Compound; Symmetry; Case; Functional; Remark; Result; experiment
4H-SiC; -; -; BLYP; -; electron effective mass 0.38 m_e; electron mass 0.36 m_e (4H, conductivity)
In4Bi; P-3m1, no. 164; -; PET-OMAD-S (machine-learned potential); -; "isotropic shear modulus μ (Hill approximation) 6.52 GPa; Young's modulus E in the Hill approximation 18.63 GPa; relative energy E_rel (reference: C2/m structure) 21.15 meV/atom; Poisson's ratio (Voigt–Reuss–Hill average) 0.428; polycrystalline P-wave velocity 2.500 km s⁻¹; S-wave velocity of the polycrystalline material 0.889 km s⁻¹"; -
Mg5La; P4/mmm, no. 123; -; optPBE-vdW; -; "power reflection coefficient at 589 nm 77.48 %; real part of the complex refractive index at 589 nm 1.696; 589 nm extinction coefficient 4.781; real part of the complex refractive index at 193 nm 0.280; 193 nm extinction coefficient 1.379"; -
SrRuAs; P4/nmm, no. 129; -; HSE06+D3(BJ); -; E_form -0.77 eV atom⁻¹; -
CuAgCrO4; I-4; -; WC; -; calculated band gap E_g 0.54 eV; -
Hf4CrN4; I4/m, no. 87; -; r²SCAN; -; E_form -1.58 eV atom⁻¹; -
Zr2PdSi2; Immm, no. 71; -; MS1; doubtful: the average over energy may be far from the value at the Fermi level itself, and can even change the other way; density of states within about 0.2 eV of the Fermi energy 0.565 states/eV per atom; -
SnSi6C2Ge5; R3m, no. 160; under 6 GPa; GFN1-xTB (tight binding); -; calculated band gap E_g 0.00 eV; -
Au3Ni4; C2/m, no. 12; -; DFT-LDA; -; net spin moment 0.23 μ_B/atom; -
Sn2MoSe2Te4; P3m1, no. 156; -; PBEsol+DMFT; -; "largest long-lived d-shell local moment in the paramagnetic state 0.016 μB; maximum equal-time d-shell moment 1.839 μB; mass enhancement m*/m 1.015"; -
PdNi6Co3Sn2; P-3m1, no. 164; -; rMS-RPBEl; -; net spin moment 0.57 μ_B/atom; -
MnPt5Sb; P4/mmm; -; GGA-PBEsol; -; bulk modulus B_0 206 GPa; -